First-principles data

- MgZn3W4O16 [P2]: r2SCAN field gradient Vzz (Mg) 0.47 ×10²¹ V/m², field gradient's asymmetry (Mg) 0.53, quadrupole coupling size (Mg) 2.28 MHz, highest NQR line (Mg) 0.651 MHz
- Y3Ga3Ge2 [Cmcm]: r2SCAN field gradient Vzz (Ge) -7.53 ×10²¹ V/m², field gradient's asymmetry (Ge) 0.62, quadrupole coupling size (Ge) 35.7 MHz, highest NQR line (Ge) 5.76 MHz
- nickel(III) sulfide [R-3]: r2SCAN field gradient Vzz (S) -4.13 ×10²¹ V/m², field gradient's asymmetry (S) 0.47, quadrupole coupling size (S) 6.93 MHz, highest NQR line (S) 3.59 MHz
- YMgPd2 [P4/mmm]: r2SCAN field gradient Vzz (Y) -1.61 ×10²¹ V/m², field gradient's asymmetry (Y) 0.00, field gradient Vzz (Mg) 0.41 ×10²¹ V/m², field gradient's asymmetry (Mg) 0.00, quadrupole coupling size (Mg) 1.96 MHz, highest NQR line (Mg) 0.589 MHz